Computed values

amorphous HfO<sub>2</sub> surface with 6.7 F atoms per nm², MoO2Cl2 adsorbed, lateral cell area: 1.19 nm²; transition-state theory on rev-vdW-DF2//r2SCAN+rVV10 (remark: not checked against measurements; includes a rearrangement of the surface; one patch of a glass that a learned potential made; the slab has a lower form); Arrhenius activation energy of molecular desorption (250 °C) 1.02 eV; log10 of the rate constant of molecular desorption in s⁻¹ (150 °C) 5.7; log10 of the rate constant of molecular desorption in s⁻¹ (250 °C) 8.1; log10 of the rate constant of molecular desorption in s⁻¹ (350 °C) 9.7; log10 of the rate constant of molecular desorption in s⁻¹ (450 °C) 10.8